Computed values

1. monoclinic Ba2MgAl2As4 (#12): HSE12 electron band mass 0.31 m₀
2. monoclinic ZrPtSSe3 (#8): MS-PBEl electron band mass 0.47 m₀
3. monoclinic CaMgNbN3 (#5): TPSS electron band mass 0.58 m₀
4. monoclinic Ge3ZnO4 (#6): r2SCAN+rVV10 electron band mass 0.44 m₀
5. MgHg2Te3 (Cmc21): LDA (remark: doubtful: the gap is so narrow that the bands may be inverted) electron band mass 0.02 m₀
6. triclinic Nb3VO10 (#1): r2SCAN (remark: doubtful) electron band mass 2.71 m₀
7. monoclinic MgHgTeSe (#6): WC electron band mass 0.10 m₀
8. triclinic AlGa4N3As2 (#1): LDA electron band mass 0.09 m₀